initially adsorbate-free W(110) slab with Cl added at an areal density of 7.1 nm⁻², recoil ejection of WCl from the surface, kick along the outward normal to the group WCl as a whole with ligands that it shared with its neighbours, which has 10 W-W, 1 W-Cl and 2 Cl-W bonds to the surface and whose W lies 1.93 Å below the highest atom, 0.85 nm² cell at 0 K, one trajectory after a recoil of 12.68 eV; r2SCAN molecular dynamics; net spin moment inside the atomic spheres of the WCl at 176.33 fs: 3.63 μB; net spin moment inside the atomic spheres of the WCl at 241.58 fs: 3.92 μB; net spin moment inside the atomic spheres of the WCl at 330.89 fs: 4.00 μB